1. OH-terminated α-cristobalite SiO<sub>2</sub>(101) with 4.9 single Si-OH groups per nm², band of the rock of CH3 bonded to C (the 2nd highest in wavenumber of 5 such; 2 modes per cell) at the reacting site after the step O-HfCl3* + tBuOH → O-HfCl2(OtBu)* + HCl (earlier: HfCl4 binds at O-H and loses Cl as HCl), cell area 1.6 nm²: rev-vdW-DF2 (remark: such values missed their lab check in r2SCAN+rVV10; the product may have lower forms) harmonic wavenumber (intensity-weighted mean) 1016 cm-1